With r²SCAN with half a core hole, we obtain for an O atom (neighbours Ga at 1.90 Å (which has 4 O), Ga at 2.06 Å (5 O), In at 2.17 Å (5 O), In at 2.27 Å (5 O); 3.26 Å from the defect) at an O vacancy (charge +2; the missing O was bonded to 1 In, 1 Ga and 2 Zn; nearest metals Zn at 2.1 Å, Zn at 2.2 Å, Ga at 2.2 Å, In at 2.3 Å and Ga at 2.9 Å) in amorphous InGaZnO4 (cooled at 3 K/ps) (1 eV broadening, energy scale calibrated to ZnO's measured peak) (remark: not checked against measurements; a learned potential made the glass) an O K-edge XAS peak cross-section (1st of 3 peaks) of 0.92 Mb, a σ_abs at O K-edge peak 2 of 3 of 1.13 Mb and an oxygen K-edge X-ray absorption cross section at peak 3 of 3 of 0.50 Mb.